Task: estimate the rev-vdW-DF2 result for the band of the Si-O stretch of OH bonded to Si (one mode per cell) at the reacting site after the step O-H* + Ru(EtCp)(dmpd) → O-Ru(EtCp)* + Hdmpd (dmpd = 2,4-dimethylpentadienyl) on OH-terminated α-cristobalite SiO2(101) with 4.9 single Si-OH groups per nm² (simulation cell of 1.6 nm²) (remark: not checked against measurements; the product may have lower forms).
Answer: infrared intensity (per cell, field normal to the surface) 45 km/mol